Relaxed structures from a DFT study of the gas-phase protolysis RuCl3F + HF → RuCl2F2 + HCl

They can include metastable forms and fragments. Learned potentials proposed many of the starting structures.

A free molecule (3 Cl, 1 F and 1 Ru atoms, triplet), relaxed in ωB97X-D3(BJ):
5
pbc="F F F"
Ru 0.067 -0.034 0.36
Cl 0.527 -1.392 -1.271
Cl 1.884 1.193 0.352
Cl -1.294 1.304 -0.675
F -1.183 -1.071 1.234

A free molecule (3 Cl, 1 F and 1 Ru atoms, quintet), relaxed in ωB97X-D3(BJ):
5
pbc="F F F"
Ru 0.082 0.046 0.005
Cl 0.484 -2.078 0.425
Cl -0.984 0.473 1.894
Cl -0.336 -0.202 -2.152
F 0.754 1.762 -0.173

A free molecule (2 Cl, 2 F and 1 Ru atoms, quintet), relaxed in ωB97X-D3(BJ):
5
pbc="F F F"
Ru -0.007 -0.113 -0.085
Cl 1.71 1.155 -0.667
Cl -1.651 -0.193 1.393
F 1.034 -1.339 0.809
F -1.085 0.49 -1.45

A free molecule (2 Cl, 2 F and 1 Ru atoms, singlet), relaxed in ωB97X-D3(BJ):
5
pbc="F F F"
Ru 0.097 -0.136 -0.079
Cl -1.289 1.28 -0.965
Cl 0.022 0.485 1.999
F 1.759 0.177 -0.731
F -0.589 -1.807 -0.223
